Cu5AlSi2 in Pbam, #55 by r2SCAN → interband ε2 (3 eV) 11, interband ε2 (5 eV) 7.8
Ce3B2N4 in Immm by r2SCAN → interband ε2 (0.5 eV) 50, interband ε2 (0.75 eV) 27, interband ε2 (1 eV) 15, interband ε2 (1.25 eV) 9.8, interband ε2 (1.5 eV) 8.6, interband ε2 (2 eV) 8.4
CaNbIr in P4/nmm, #129 by r2SCAN → interband ε2 (3 eV) 8.4, interband ε2 (5 eV) 12
TiSnS2 in P6_3/mmc, #194 by r2SCAN → interband ε2 (0.5 eV) 12, interband ε2 (0.75 eV) 16, interband ε2 (1 eV) 17, interband ε2 (1.25 eV) 10, interband ε2 (1.5 eV) 14, interband ε2 (2 eV) 14
LaAu2In in P6_3/mmc, #194 by r2SCAN → interband ε2 (3 eV) 10, interband ε2 (5 eV) 7.1
Zr4CuAs in P4/mcc by r2SCAN → interband ε2 (3 eV) 12, interband ε2 (5 eV) 8.4
Fr2RbZnF6 in Fm-3m, #225 by r2SCAN → interband ε2 (0.5 eV) 0.00, interband ε2 (0.75 eV) 0.01, interband ε2 (1 eV) 0.66, interband ε2 (1.25 eV) 1.0, interband ε2 (1.5 eV) 0.41, interband ε2 (2 eV) 0.00
Ca3Au8Al3 in C2/m, #12 by r2SCAN → interband ε2 (0.5 eV) 110, interband ε2 (0.75 eV) 69, interband ε2 (1 eV) 43, interband ε2 (1.25 eV) 32, interband ε2 (1.5 eV) 24, interband ε2 (2 eV) 14
Ba3SrB24 in P4/mmm by r2SCAN → interband ε2 (0.5 eV) 0.01, interband ε2 (0.75 eV) 0.01, interband ε2 (1 eV) 0.03, interband ε2 (1.25 eV) 0.05, interband ε2 (1.5 eV) 0.11, interband ε2 (2 eV) 2.3
MnRh3Al2 in P-3m1, #164 by r2SCAN → interband ε2 (3 eV) 12, interband ε2 (5 eV) 6.6
HfTaAl6 in P4/mmm by r2SCAN → interband ε2 (3 eV) 29, interband ε2 (5 eV) 13
Ca2PtGa in R3m, #160 by r²SCAN+rVV10 → interband ε2 (0.5 eV) 91, interband ε2 (0.75 eV) 25, interband ε2 (1 eV) 11, interband ε2 (1.25 eV) 9.9, interband ε2 (1.5 eV) 8.2, interband ε2 (2 eV) 6.5
BaPt2GeSi in P4/nmm, #129 by r2SCAN → interband ε2 (3 eV) 5.4, interband ε2 (5 eV) 6.7
RhPt5Zn4 in P4/mmm, #123 by r2SCAN → interband ε2 (0.5 eV) 84, interband ε2 (0.75 eV) 76, interband ε2 (1 eV) 34, interband ε2 (1.25 eV) 23, interband ε2 (1.5 eV) 19, interband ε2 (2 eV) 19
La4CuAu3 in Pmm2, #25 by r2SCAN → interband ε2 (0.5 eV) 78, interband ε2 (0.75 eV) 48, interband ε2 (1 eV) 35, interband ε2 (1.25 eV) 29, interband ε2 (1.5 eV) 20, interband ε2 (2 eV) 11
Ba2Ag3ZnAl4 in P-4m2, #115 by r2SCAN → interband ε2 (3 eV) 7.5, interband ε2 (5 eV) 4.6
MoNiPdPt in P4mm, #99 by r2SCAN → interband ε2 (0.5 eV) 82, interband ε2 (0.75 eV) 84, interband ε2 (1 eV) 78, interband ε2 (1.25 eV) 44, interband ε2 (1.5 eV) 34, interband ε2 (2 eV) 28
MnAuZn2 in I4/mmm, #139 by r2SCAN → interband ε2 (0.5 eV) 32, interband ε2 (0.75 eV) 14, interband ε2 (1 eV) 11, interband ε2 (1.25 eV) 9.6, interband ε2 (1.5 eV) 11, interband ε2 (2 eV) 12
Y2AsTe in P6_3/mmc, #194 by r²SCAN+rVV10 → interband ε2 (0.5 eV) 0.07, interband ε2 (0.75 eV) 0.47, interband ε2 (1 eV) 3.0, interband ε2 (1.25 eV) 5.4, interband ε2 (1.5 eV) 6.5, interband ε2 (2 eV) 9.0
Ca4Cu3In in Pmm2 by r2SCAN → interband ε2 (0.5 eV) 84, interband ε2 (0.75 eV) 43, interband ε2 (1 eV) 25, interband ε2 (1.25 eV) 19, interband ε2 (1.5 eV) 16, interband ε2 (2 eV) 8.4
half-Heusler ZrRuSb by r2SCAN → interband ε2 (3 eV) 28, interband ε2 (5 eV) 14
MoFePt2 in I4/mmm, #139 by r2SCAN → interband ε2 (0.5 eV) 54, interband ε2 (0.75 eV) 50, interband ε2 (1 eV) 43, interband ε2 (1.25 eV) 42, interband ε2 (1.5 eV) 41, interband ε2 (2 eV) 32
ordered CaMg0.5Zn3.5 in P-4m2, #115 by r2SCAN → interband ε2 (3 eV) 7.1, interband ε2 (5 eV) 3.8
Pt3AuAs8 in R-3, #148 by r2SCAN → interband ε2 (0.5 eV) 10, interband ε2 (0.75 eV) 4.9, interband ε2 (1 eV) 8.4, interband ε2 (1.25 eV) 11, interband ε2 (1.5 eV) 18, interband ε2 (2 eV) 24